DFT results

When orthorhombic Cd2HgS3(010) surface (Cmc21) (slab thickness = 10.8 Å) is calculated with DFT (PBEsol), the electron affinity is 4.71 eV.
We ran DFT (PBEsol) on a (10-10)-cut slab of BaO (about 8 Å thick, with calcium in place of the outermost barium) and found that its electron affinity is 2.07 eV.
When trigonal BaBi2O6(10-11) surface (P-31m) (slab thickness = 7.4 Å) is calculated with r2SCAN meta-GGA, the electron affinity is 5.03 eV.
When the (101) surface of Zn2GeTe4 (I-42m) (10.6 Å film) is calculated with HSE06 hybrid DFT, the electron affinity is 3.92 eV.
We ran DFT (PBEsol) on rhombohedral Rb2MnHgCl6(11-20) surface (R-3) (slab thickness = 10.9 Å) (remark: not the ground state) and found that its electron affinity is 4.54 eV.
We ran DFT (PBEsol) on rhombohedral PbSnO3(11-20) surface (R-3) (slab thickness = 10.9 Å) and found that its electron affinity is 3.65 eV.
We ran DFT (PBEsol) on the (001) surface of KHgSe (C2/m) (7.2 Å film) and found that its electron affinity is 2.41 eV.
When rhombohedral K4HgP2(11-20) surface (R-3m) (slab thickness = 5.6 Å) is calculated with PBE0@PBE, the electron affinity is 1.17 eV.
When cubic CoAsTe(001) surface (P213) (slab thickness = 8.9 Å) is calculated with r2SCAN meta-GGA, the electron affinity is 4.66 eV.
When a sheet of In8Te2Se3S3 (Cm) (1 layer) is calculated with HSE06+D3(BJ) (remark: doubtful), the electron affinity is 3.98 eV.
When rhombohedral MgCdHg2Te4(11-20) surface (R3m) (slab thickness = 11.5 Å) is calculated with r2SCAN meta-GGA, the electron affinity is 4.13 eV.
We ran HSE06 hybrid DFT on the (100) surface of CeS2 (P4/nmm) (16.0 Å film) (remark: doubtful: this k-mesh is coarse for a metal) and found that its electron affinity is 6.08 eV.
We ran DFT (PBEsol) on the (100) surface of GeS2 (Fdd2) (9.2 Å film) and found that its electron affinity is 4.11 eV.
We ran DFT (PBEsol) on orthorhombic FeSO4(100) surface (Pmn21) (slab thickness = 5.9 Å) (remark: not the ground state) and found that its electron affinity is 4.99 eV.
When the (010) surface of Hg5SeTe4 (Cm) (6.8 Å film) is calculated with PBEsol+D3, the electron affinity is 4.01 eV.
When monoclinic PbBiO2F(001) surface (P21/m) (slab thickness = 14.4 Å) is calculated with DFT (PBEsol), the electron affinity is 2.31 eV.